[r²SCAN on HSE06 geometries] zinc-blende GaAs (F4̄3m, cubic), (Sn_Ga–Hᵢ) defect complex, charge +1, spin 1/2, about C3v symmetry, nucleus: As with 1 H at 1.56 Å, 3 Ga at 2.48 Å and 1 Sn at 2.95 Å, 2.95 Å from the atom with the most spin (remark: this charge is never the stable one; the isotropic part lacks core polarization; in a test radical the isotropic part was over 25% off the all-electron value): ⁷⁵As isotropic hyperfine coupling constant a_iso = 430 MHz, axial hyperfine interaction parameter b for ⁷⁵As (where A∥ = a + 2b) = -18.2 MHz